Computed values

compound; space group; system; functional; remark; electron affinity [eV]
(11-20)-oriented AlCdInO4 surface; R3m; 5.0 Å film; PW91; -; 4.71
O2Sn; -; phosphorus dopant on an oxygen site in a sheet, 4.17% P; r2SCAN; doubtful; 6.63